First-principles data

rigid-ion Morse (force field) run on rutile GeO2 (space group P4_2/mnm), (001) biaxial strain, ε∥ = +1.5%, ε⊥ = 0 finished: strain energy = 7.653 meV per atom, half-trace of the in-plane stress tensor (compression negative) = 8.271 GPa
PBEsol run on GaAlSb2 (space group P-4m2), +2.25% biaxial strain in the (001) plane finished: strain energy = 7.024 meV per atom, half-trace of the in-plane stress tensor (compression negative) = 1.714 GPa
MACE-MPA-0 (machine-learned potential) run on kotulskite (PdTe) (space group P6_3/mmc), +1.5% (0001) biaxial strain finished: strain energy = 3.478 meV per atom, half-trace of the in-plane stress tensor (compression negative) = 1.714 GPa
PBEsol run on antifluorite Na2S, (110) biaxial strain, ε∥ = +3%, ε⊥ = 0 finished: strain energy = 7.718 meV per atom, half-trace of the in-plane stress tensor (compression negative) = 1.861 GPa
CHGNet 0.3.0 (machine-learned potential) run on epsilon-Ti2N (space group P42/mnm), +0.8% uniaxial strain along [110] finished: strain energy = 0.537 meV per atom, stress along the uniaxial loading direction (positive for tension) = 1.614 GPa
r²SCAN+rVV10 run on orthorhombic SiS2 (space group Ibam), +3.6% uniaxial strain along [100] finished: strain energy = 0.431 meV per atom, stress along the uniaxial loading direction (positive for tension) = 0.175 GPa
r²SCAN run on AuIn2 intermetallic (space group Fm-3m), +3% (111) biaxial strain (remark: doubtful) finished: strain energy = 13.16 meV per atom
GFN1-xTB (tight binding) run on 3C-CSi, +2% [001] uniaxial strain finished: strain energy = 3.452 meV per atom, stress along the uniaxial loading direction (positive for tension) = 4.958 GPa
r²SCAN run on Al, -1.5% (001) biaxial strain (remark: doubtful: the k-mesh, or the interpolation on it, may be too coarse) finished: strain energy = 4.831 meV per atom, half-trace of the in-plane stress tensor (compression negative) = -3.047 GPa
MACE-MPA-0 (machine-learned potential) run on ZrPtGe (space group F-43m), -1% biaxial strain in the (111) plane finished: strain energy = 3.452 meV per atom, half-trace of the in-plane stress tensor (compression negative) = -2.814 GPa
PBE run on zinc selenide ZnSe, (001) biaxial strain, ε∥ = +2.4%, ε⊥ = 0 finished: strain energy = 9.067 meV per atom
PBE run on wurtzite BP (space group P6_3mc), -1% (0001) biaxial strain finished: strain energy = 3.524 meV per atom, half-trace of the in-plane stress tensor (compression negative) = -4.772 GPa
PBE run on 4H-Ag, -3% (0001) biaxial strain (remark: doubtful) finished: strain energy = 19.68 meV per atom
Stillinger-Weber (force field) run on zinc-blende ZnS (space group F-43m), +2% biaxial strain in the (001) plane finished: strain energy = 4.006 meV per atom, half-trace of the in-plane stress tensor (compression negative) = 1.648 GPa
MACE-MPA-0 (machine-learned potential) run on AlB3N4 (space group P-43m), sheared by +2.25% between the [110] and [001] axes finished: strain energy = 2.880 meV per atom, shear stress σs = 5.812 GPa
PET-MAD-S 1.6 (machine-learned potential) run on scandium aluminum nitride ScAlN2 (space group R3m), +1.6% [1-100] uniaxial strain finished: strain energy = 2.110 meV per atom, stress along the uniaxial loading direction (positive for tension) = 3.385 GPa
r²SCAN run on BrKO3 (space group R3m), +3.6% (0001) biaxial strain finished: strain energy = 5.188 meV per atom, half-trace of the in-plane stress tensor (compression negative) = 1.413 GPa
PET-OMAD-S (machine-learned potential) run on CuAu-ordered AsGa2P, (001) biaxial strain, ε∥ = -3%, ε⊥ = 0 finished: strain energy = 20.56 meV per atom, half-trace of the in-plane stress tensor (compression negative) = -5.532 GPa
PET-MAD-S 1.6 (machine-learned potential) run on AlBNP (space group P3m1), +1.6% (0001) biaxial strain finished: strain energy = 7.347 meV per atom, half-trace of the in-plane stress tensor (compression negative) = 6.225 GPa
PET-OMat-S+D3(BJ) (machine-learned potential) run on zinc oxide ZnO (space group F-43m), +2.4% (001) biaxial strain finished: strain energy = 4.337 meV per atom, half-trace of the in-plane stress tensor (compression negative) = 2.353 GPa
PBEsol run on layered CoLiO2, -1% (10-10) biaxial strain finished: strain energy = 1.723 meV per atom
PET-OMAD-S (machine-learned potential) run on B1 SeSr, sheared by +2.25% between the [001] and [110] axes finished: strain energy = 0.912 meV per atom, shear stress σs = 0.431 GPa
MEAM (force field) run on Cu, (001) biaxial strain, ε∥ = +2.25%, ε⊥ = 0 finished: strain energy = 10.43 meV per atom, half-trace of the in-plane stress tensor (compression negative) = 5.962 GPa
GFN1-xTB (tight binding) run on tin silicide SnSi3 (space group P3m1), +1% (0001) biaxial strain finished: strain energy = 1.977 meV per atom, half-trace of the in-plane stress tensor (compression negative) = 1.336 GPa
PBE run on gallium nitride GaN, -0.75% (0001) biaxial strain finished: strain energy = 1.996 meV per atom, half-trace of the in-plane stress tensor (compression negative) = -3.121 GPa